Computed values

Nb2MoCo (space group P4/mmm); HSE06; lowest zone-center optical phonon frequency (negative if imaginary): 121.0 cm-1